substitutional W on a top-layer Si site of the Si/Ti-terminated C54 TiSi2(131) surface, shortest axis a, longest axis c by BEEF-vdW on rescaled rev-vdW-DF2 geometries (remark: the same calculation in rev-vdW-DF2 missed its lab check on pure metals) => substitution energy of W for Si relative to bulk W and bulk Si 2.26 eV, energy change on moving the impurity to this site from an equivalent site 4.6 Å below the surface 0.24 eV
InAs (No. 216), In-site Fe at the (111) ISF, 0 charge state, referenced to the corresponding site in the bulk by HSE06 on r2SCAN geometries (VASP) (remark: not checked against measurements) => E_site at d = 0.4 Å from the fault center (cation-face side, hexagonal layer) -0.014 eV, site energy at 3.1 Å from the fault center toward the anion face (hexagonal stacking) -0.014 eV
LaCl3(10-10), reaction La* + 3 Cl* + 3 NH3(g) → La vacancy + La(NH2)3(g) + 3 HCl(g) at a top La atom (originally bonded to 8 Cl), 1.96 nm² cell by RPBE//r2SCAN+rVV10 (remark: r2SCAN+rVV10 missed its lab check on which materials etch) => overall reaction energy, normalized per atom removed 6.58 eV
beta-Si3N4 (P63/m), C on N's site next to a vacancy of N, on the N site with 3 Si neighbours at a mean 1.74 Å and the N site with 3 Si neighbours at a mean 1.74 Å, net spin 0 μB at charge -2 and 1 μB at charge -3 by r²SCAN (remark: the pair isn't bound at some charges; this method missed its lab check) => ε(2−/3−) − E_v 4.87 eV, E_c − ε(2−/3−) 0.11 eV
polar orthorhombic (Pca21) ZrO2 with Si on 3.12% of the cation sites and Ti on 3.12% of the cation sites, no applied stress, Zr30SiTiO64 quasirandom supercell (one configuration), homogeneous reversal via polar-spacer layer interchange by HSE06 on r2SCAN+rVV10 geometries (remark: the polar phase is strongly distorted) => computed E_g (at the transition state) 4.96 eV
subsurface interstitial H under the Mo(100) surface, 1.3 H atoms/nm², most stable site 2.15 to 4.3 Å deep by r2SCAN+rVV10 on rescaled rev-vdW-DF2 geometries => absorption energy of H relative to ½ H2(g) (negative = exothermic) 0.42 eV
Σ13 (510)[001] symmetric tilt grain boundary in C11b WSi2 by PBEsol with spin–orbit coupling + Landauer transport (remark: the same calculation in r2SCAN missed its lab check on pure metals' clean boundaries; sensitive to the cell, as the crystal has few channels) => RA product 8.46 fΩ m², mean electron reflection probability 52.7 %, area-normalized Landauer conductance 0.06223 ×10¹⁵ S/m²
fluorinated (110) facet of rutile-phase TiO2 bearing 5.2 terminally bonded and 5.2 bridge-bonded fluorine atoms per nm², etch step *TiF + *O + HF(g) + H2O(g) → *TiF-F + *O-H + H2O(g) (HF splitting its H-F bond over TiF and O, with H2O as the proton's relay), surface area of 1.15 nm² per cell by RPBE//r2SCAN+rVV10 (remark: not checked against measurements; a better way to the gas may need less; sensitive to the slab's thickness; the product is barely a minimum; the surface is metastable, as it has a lower form) => desorption energy of the volatile product 0.17 eV
a-In-Zn-O (cation ratio In:Zn = 1:5), O atom (neighbours Zn at 1.93 Å (which has 4 O), Zn at 1.97 Å (4 O), Zn at 1.98 Å (4 O), Zn at 2.04 Å (4 O)), no defects, quench #3, broadening = 1 eV, energy calibrated to expt. ZnO peak by r2SCAN with half a core hole (remark: not checked against measurements; a learned potential made the glass) => cross-section at the top of the only O K-edge NEXAFS peak 1.15 Mb
CaMgSi2O6 (amorphous), reaction Si-O + HF → Si-F + H-O of one molecule with one Si-O bond, attack at the Si of one SiO4 unit, 1.65 Å bond taken as typical, leaving O shared by 2 Si with a bridging angle of 121° by r2SCAN+rVV10 (remark: a learned potential made the glass) => computed E_LUMO − E_HOMO at Γ for the starting cell without the molecule 4.42 eV, computed supercell band gap at Γ with the unreacted molecule nearby 4.48 eV, computed Γ-point band gap of the cell at the transition state 4.42 eV, computed E_g (supercell, Γ, product state) 4.40 eV
an O vacancy with added N near the interface of monoclinic HfO2(001) on amorphous SiO2, 5.9 Å into the monoclinic HfO2 from interface 1 by HSE (remark: one site in one model; a nearby site is lower; a lower state of another sort isn't counted; not checked against measurements) => binding energy (positive if bound) relative to a free N atom (Fermi level at the VBM of monoclinic HfO2) 4.63 eV
gaseous Fe(CO)4(PF3)⁺, doublet, cation of: tetracarbonyl(trifluorophosphine)iron by ωB97X-D3(BJ) => q_Hirshfeld(Fe) 0.02 e, charge per CO ligand (Hirshfeld) 0.19 e, Hirshfeld charge on coordinated phosphorus trifluoride 0.24 e, Hirshfeld spin on Fe 0.85, Hirshfeld spin density on each carbonyl ligand 0.03, Hirshfeld α−β population summed over the PF3 ligand 0.02
the reaction Zn(C2H5)2* → Zn(C2H5)* + C2H5* on Rh(111) precovered with 5.0 C2H5 per nm², 1.01 nm² cell by r2SCAN+rVV10//rev-vdW-DF2 (remark: the same calculation in rev-vdW-DF2 missed its lab check on clean surfaces' barriers; the saddle has no imaginary mode on a rigid slab; getting through the layer probably has a higher barrier; the saddle is mainly another motion than the bond's breaking; the slab's lower magnetic state isn't used; the top lies below the separated reactants or products) => transition-state energy relative to the gas-phase reactant -0.79 eV
a-In–Ga–Zn–O with cation ratio In:Ga:Zn = 2:1:2, nearest metal to an H on metal at interstitial H (charge -1) by r²SCAN (remark: such values missed their lab check, which had only other elements; a learned potential made the glass; some sites aren't minima in HSE06; some sites include a lasting rearrangement of the glass; most sites probably have a lower form) => mean absolute ¹¹⁵In NQCC (C_Q) for 7 sites occupied by In 212 MHz, ¹¹⁵In C_Q magnitude (min. of 7 In sites) 119 MHz, magnitude of the ¹¹⁵In NQCC C_Q, highest of 7 In-occupied sites 335 MHz, ¹¹⁵In C_Q magnitude std. dev. (1σ, 7 In sites) 73 MHz, mean magnitude of the nuclear quadrupole coupling constant C_Q of ¹¹⁵In over the 3 sites bonded to 4 O and 1 H 224 MHz, mean magnitude of the nuclear quadrupole coupling constant C_Q of ¹¹⁵In over the 3 sites bonded to 5 O and 1 H 220 MHz
short-circuited Pd(001)/PbZr0.5Ti0.5O3(001)/Pd(001) capacitor with a tetragonal P4mm film, 16 cation planes thick, ending in (Zr,Ti)O2 below and PbO above, ordered alloy, fcc Pd strained to fit the film, single domain by RPBE on r2SCAN+rVV10 geometries (remark: not checked against measurements; sensitive to the k-mesh; sensitive to spin; an interface reacted; such voltages were far off in lab checks, mostly with the wrong sign) => V_built-in (top-electrode minus bottom-electrode electron barrier, zero electric displacement) 0.74 V
one adsorbed Zr atom on the bare (100) surface of ZrN by RPBE (remark: the same calculation in r2SCAN+rVV10 missed its lab check on metal adatoms; the program warned about an electronic state) => energy of adsorption from the free atom (negative for stable adsorption) -3.423 eV